Calculated properties

At the r²SCAN level, hcp Mg [P6₃/mmc, hexagonal] (remark: not checked against measurements) shows a specific Sharvin conductance, (0001) plane of 0.710 ×10¹⁵ S/m², a specific Sharvin conductance, (101̄0) plane of 0.685 ×10¹⁵ S/m², a specific Sharvin conductance, (112̄0) plane of 0.696 ×10¹⁵ S/m², a specific Sharvin conductance, (101̄1) plane of 0.708 ×10¹⁵ S/m² and an average Sharvin conductance per unit area over all plane orientations of 0.716 ×10¹⁵ S/m².

According to ωB97M-V/SMD//B3LYP-D4, the third transition state in the aqueous cleavage of the Si-Si bond of Si(OH)F2-SiH3 (a cluster model of silicon) by HF (3 further explicit waters, etchant at 1 mol/L, associative path; at this point: 3 H transfers) has an IAO partial charge of the central Si of 2.12 e and a net atomic charge of the leaving Si from IAO population analysis of -0.14 e.

According to HSE06, a tungsten-on-silicon substitution in 4H-SiC (lattice site of multiplicity 2 and Wyckoff letter a, bonded to 4 C, bond lengths averaging 1.88 Å) has a zero-phonon line (ZPL) for hole capture at q = 0 of 1.68 eV, a reorganization energy for hole capture by the q = 0 defect of 0.34 eV, an average vibrational quantum for hole capture by a center of charge 0 of 91 meV, a lower limit of the Huang-Rhys parameter for hole capture at q = 0 of 3.8, a classical barrier height E_b for nonradiative h⁺ capture at q = 0 of 1.31 eV and a vertical emission energy for radiative hole capture by the 0 state of 1.34 eV.

At the rev-vdW-DF2//r2SCAN+rVV10 level, the reaction PHC(CH3)3* → PC(CH3)3* + H* (decomposition of an adsorbed fragment; the group's H moves to a surface Ge atom that is three or more bonds from its site, and its P atom bonds to a surface Ge atom that is two bonds from its site) at the two atoms of one dimer (Ge-PHC(CH3)3 and Ge-H) on Ge monolayer on Si(001)-(2×1), bare except at the reaction site (2.36 nm² surface cell) (remark: r2SCAN+rVV10 missed its lab check on barriers) shows a forward reaction barrier, E_a,fwd of 1.29 eV and a reverse barrier height E_b,rev of 1.01 eV.

At the r2SCAN with HSE06 band edges level, a nitrogen-on-oxygen substitution in m-HfO₂ (Wyckoff 4e, neighbour shell 3 × Hf + 1 × O, d_avg = 2.19 Å) (remark: this method missed its lab check on levels) shows a ZPL energy for electron capture by the 0 charge state of 3.56 eV, a Franck–Condon shift for electron capture at charge 0 of 1.03 eV, an average phonon energy for electron capture in charge state 0 of 51 meV, a Huang–Rhys factor (lower bound) for electron capture in the 0 charge state of 20.2, a classical energy barrier to non-radiative electron capture by the defect in charge state 0 of 1.57 eV and an emission linewidth at 300 K for electron capture by the 0 charge state of 0.62 eV.

At the rev-vdW-DF2//r2SCAN+rVV10 level, the ligand transfer Cl* + HCOOH → HCOO* + HCl, which hands HCOO to a top Ni atom (originally bonded to 5 Cl) on (101̄4) facet of NiCl₂ (1.44 nm² surface cell) (remark: not checked against measurements) shows an E_ads of the reactant prior to reaction (more negative = stronger binding) of -0.82 eV, a ΔE_rxn (separated reactants → separated products) of 0.49 eV, an energy of the adsorbed products relative to the separated reactants, before desorption of 0.30 eV and a product desorption energy of 0.20 eV.

At the HSE06 level, an O atom (bonded to 3 Al at 1.79 to 2.02 Å; 2.0 Å from the defect's centre; 4.1 Å into the amorphous Al2O3 from the interface at the Ga face (0001) of Al0.25Ga0.75N) at an O vacancy (charge 0; 4.8 Å into the amorphous Al2O3 from the interface at the Ga face (0001) of Al0.25Ga0.75N) in a stack of Al₀.₂₅Ga₀.₇₅N(0001)–Al₂O₃ interface structure (remark: one small model of the interface; the glass has partly ordered; atoms move off their sites) shows an IAO-derived net atomic charge q(O) in the ground state of -0.92 e.

At the harmonic transition-state theory on r2SCAN+rVV10//rev-vdW-DF2 level, F–H bond cleavage in adsorbed HF on W(110), leaving F* and H* (remark: the same calculation in rev-vdW-DF2 missed its lab check on barriers) shows a log10(k_1/s⁻¹), forward step, T = 200 °C of 12.3, a log10(k_1/s⁻¹), forward step, T = 300 °C of 12.3, a log10(k_1/s⁻¹), forward step, T = 400 °C of 12.2, a log10 of the site-normalized backward rate constant in s⁻¹ at unit coverages, 300 °C of -2.8 and a log10 of the reactive sticking coefficient at 300 °C of 0.0.

According to r2SCAN-D4//ωB97X-D3(BJ), gaseous SnMe3(NMe2) (name: (dimethylamido)trimethyltin) (remark: not checked against measurements) has an IE_v of 7.32 eV and an IP_ad of 6.75 eV.

At the scalar-relativistic MP2 level, an isolated neutral Ar–Co atom pair (zero of energy at infinitely separated atoms, lowest electronic state obtained) (remark: not checked against measurements; less sure, as one determinant describes the pair poorly; far from CCSD(T), as second order isn't enough) shows a V(r = 1.5 Å) of 6.783 eV.

At the r²SCAN level, an In atom (bonded to 5 O; 3.58 Å from the defect) at interstitial H (charge -1; as a hydroxyl; nearest metals In at 2.5 Å, Zn at 2.5 Å, In at 2.9 Å, Zn at 3.0 Å and In at 3.2 Å) in a-In–Ga–Zn–O with cation ratio In:Ga:Zn = 2:2:1 (remark: not checked against measurements; a learned potential made the glass; metals trap two of the electrons, and in HSE06 such forms are almost never as stable as charge +1; includes a lasting rearrangement of the glass; without the cell's charged background, about 0.2 eV higher per unit of positive charge; with the core hole its sign may differ) shows an initial-state In 1s core-level binding energy shift relative to the In average in the defect-free film of -0.39 eV and an initial-state In 1s core-level binding energy shift relative to the same atom in the defect-free structure of -0.18 eV.

According to DD-r2SCAN, an oxygen-site vacancy neighboring a nitrogen-on-oxygen substitution in InGaZnO₄ [P2/m, monoclinic] (cation-ordered structure, O site coordinated by 2 Ga + 2 Zn (mean distance 1.99 Å) and O site coordinated by 2 Ga + 2 Zn (mean distance 2.03 Å), total magnetic moment 1 μB for q = 0 and 0 μB for q = -1) (remark: one charge is never the lowest (negative U); such values missed their lab check) has a free-to-bound emission linewidth at 0 K (hole capture in charge state -1) of 0.45 eV.

At the ωB97M-V//ωB97X-D3(BJ) level, the gas-phase dissociation MoO2(acac)2⁻ → MoO2(acac) + acac⁻ (acac: acetylacetonato) (remark: not checked against measurements) shows a reaction energy for dissociation at 0 K of 1.70 eV.

At the r2SCAN+rVV10//rev-vdW-DF2 level, PO adsorbed on Ni/Si-terminated NiSi(111) (remark: the same calculation in rev-vdW-DF2 missed its lab check) shows a formation energy taking H₂O(g), PH₃(g) and H₂(g) as reference states of -1.87 eV.

At the r²SCAN level, an adsorbed Al atom on the mixed Al–Li termination of L1_2-ordered Al₃Li(110) (top atoms rearranged into the most stable geometry found in the bulk-terminated surface cell) (remark: not checked against measurements; its lowest form is Al on Li's site plus Li adatom; this form of the face wouldn't be stable in equilibrium) shows a Vineyard attempt frequency along [001] of 4.9 THz and a ν_imag at the saddle point (magnitude), along [001] of 2.2 THz.

At the LAK on r2SCAN geometries level, a Zn atom (neighbours O at 1.92, 1.97 and 2.00 Å; nearest metal Zn at 2.91 Å; 2.0 Å from the defect) at an O vacancy (charge +1; the missing O was bonded to 4 Zn; nearest metals Zn at 1.5 Å, Zn at 2.0 Å, Zn at 2.0 Å, Zn at 2.9 Å and Zn at 3.5 Å) in amorphous Ga-Zn mixed oxide with a molar Ga-to-Zn ratio of 1:5 (remark: not checked against measurements; a learned potential made the glass; the isotropic part lacks core polarization; this form is never the stable one in HSE06) shows a contact hyperfine coupling to the Zn-67 nucleus of 152 MHz, a principal ⁶⁷Zn HFCC (smallest in magnitude) of 142 MHz, a principal ⁶⁷Zn HFCC (middle in magnitude) of 144 MHz and a largest-magnitude principal value of the ⁶⁷Zn hyperfine tensor of 170 MHz.

According to r2SCAN+rVV10, dicobalt hexacarbonyl tert-butylacetylene adsorbed on Si(100)-(2×1), with one Cl on each dimer atom (molecular adsorption, coverage 0.42 nm⁻²) has a distortion energy of the surface on adsorption of 0.01 eV, an adsorbate preparation energy of 0.02 eV, an interaction energy between the distorted adsorbate and distorted surface of -0.67 eV and a nonlocal dispersion component of E_ads of -0.50 eV.

At the GGA-PBEsol level, LaPdCd [P6̄2m, hexagonal] (relaxed using the r2SCAN functional) shows a specific Sharvin conductance, (0001) plane of 0.503 ×10¹⁵ S/m², a specific Sharvin conductance, (101̄0) plane of 0.347 ×10¹⁵ S/m², a specific Sharvin conductance, (112̄0) plane of 0.349 ×10¹⁵ S/m² and a specific Sharvin conductance, (101̄1) plane of 0.490 ×10¹⁵ S/m².

According to optB88-vdW on rev-vdW-DF2 geometries, an ordered monolayer of the amine C4H11N (R-NH2 → RNH2*, R = butyl) on bare anatase TiO2(101) (remark: this kind of calculation missed its lab check) has a surface coverage that minimizes the energy per molecule (out of 2.58, 3.45 and 5.17) of 2.58 molecules/nm².

At the rev-vdW-DF2 on r2SCAN+rVV10 geometries level, the reaction Si-C + HBr → Si-Br + H-C of one molecule with one Si-C bond in amorphous SiBCN containing 8 atomic percent hydrogen (modeled as Si₂₈B₂₄N₅₄C₈H₁₀) (single typical site: bond length 1.96 Å, Si under attack with 3 N and 1 C neighbors, departing C with 1 B and 3 Si neighbors and angles to the bond of 80°, 108° and 134°) (remark: the same calculation in r2SCAN+rVV10 missed its lab check on reaction energies; the glass is a bond-switching model; other bonds change too; this glass's gap and easiest reactions may be those of defects; the molecule splits at another bond first) shows an energy of reaction from the separated gas molecule and glass, negative when energetically favored of -1.65 eV.

At the r²SCAN level, interstitial Rh in amorphous SiO₂ (charge state q = +1, lowest-energy site per supercell, averaged over supercells) (remark: this method missed its lab check; a learned potential made the glass) shows a separation of the rhodium atom from its closest neighbor of 2.30 Å.

According to rev-vdW-DF2, Mo(111) with adsorbed SiHOC(CH₃)(CHC(CH₃)(O)) has a q_Bader(ads) of -1.59 e, a work function shift on adsorption at 1 adsorbate per 1.2 nm² of -0.28 eV and a highest harmonic wavenumber of the adsorbate of 3030 cm-1.

At the HSE06 level, defect complex V_O + 2 H near the heterointerface of an amorphous Al₂O₃ film on amorphous InGaZnO₄ (distance from interface 1 into the amorphous InGaZnO₄: 6.4 Å) (remark: one site in one model; the defect moves or rebonds away from this site; a lower structure may be missing; the passivant doesn't stay bonded at the defect; its depth differs with its charge; not checked against measurements) shows a reaction energy of passivation with H₂ as the atomic reservoir, E_F at midgap of amorphous InGaZnO₄ (negative if exothermic) of -2.86 eV.

According to r2SCAN+rVV10, the etch step CH3Cl(g) → CH3 (on 1 Ir) + Cl (on 1 Ir) (CH3Cl breaking its C-Cl bond) on clean IrO₂(110) surface (1.20 nm² surface cell) has a TS Bader partial charge on the reacting C atom of -0.09 e and a TS Bader partial charge on the reacting Cl atom of -0.25 e.